crystal & symmetry & method & remark & formation enthalpy [eV atom⁻¹] \\
\hline
CuI$_{2}$ (cupric iodide) & P4/mmm, #123 & PET-MAD-S 1.6 (machine-learned potential) & doubtful: it includes the strain energy of another functional's geometry & -0.02 \\
HfZrSe2Te2 & P-3m1 & rev-vdW-DF2 & - & -1.09 \\